Computed values

| Compound | Method | Remark | log₁₀ of the desorption rate coefficient in s⁻¹ at 200 °C | log₁₀ of the desorption rate coefficient in s⁻¹ at 300 °C | log₁₀ of the desorption rate coefficient in s⁻¹ at 400 °C |
|---|---|---|---|---|---|
| MoOCl2/t-MoSi2(112) (Si-terminated) | detailed balance with unit sticking on r²SCAN+rVV10//rev-vdW-DF2 | the same calculation in rev-vdW-DF2 missed its lab check on binding energies; some starts fell apart, so it may be short-lived | -26.2 | -18.4 | -12.9 |
| SiF3N(CH3)2/IrSi(011), Si-terminated, axes b < a < c | detailed balance with unit sticking on rev-vdW-DF2 | this method missed its lab check on binding energies | 8.7 | 10.3 | 11.4 |
| atomic bromine adsorbed on TiN(100) exposing both N and Ti atoms | detailed balance with unit sticking on optB88-vdW//rev-vdW-DF2 | the same calculation in rev-vdW-DF2 missed its lab check on binding energies | -23.6 | -17.1 | -12.5 |
| HF/C49-TiSi2(021) (Si-terminated, a < c < b) | detailed balance with unit sticking on r²SCAN+rVV10//rev-vdW-DF2 | the same calculation in rev-vdW-DF2 missed its lab check on binding energies | 11.5 | 11.9 | 12.1 |